formula, case, functional, result
gaseous TeHF, name: fluorohydridotellurium, ωB97X-D3(BJ), tellurium–hydrogen distance 1.655 Å; tellurium–fluorine distance 1.912 Å; angle subtended at Te by F and H 94 degrees
gaseous TeH(vinyl), name: hydrido(vinyl)tellurium, ωB97X-D3(BJ), distance between the central Te atom and a coordinating H atom 1.651 Å; distance between the central Te atom and a coordinating C atom 2.092 Å; angle subtended at Te by C and H 94 degrees
gaseous TeH⁺, "triplet, cation of: tellurium monohydride", ωB97X-D3(BJ), tellurium–hydrogen distance 1.661 Å
gaseous TeH(NMe2)⁺, "doublet, cation of: (dimethylamido)hydridotellurium", ωB97X-D3(BJ), distance between the central Te atom and a coordinating H atom 1.651 Å; tellurium–nitrogen distance 1.953 Å; angle subtended at Te by H and N 93 degrees
gaseous TeH(OMe)⁻, "doublet, anion of: hydrido(methoxo)tellurium", ωB97X-D3(BJ), distance between the central Te atom and a coordinating H atom 1.657 Å; tellurium–oxygen distance 2.394 Å; angle subtended at Te by H and O 80 degrees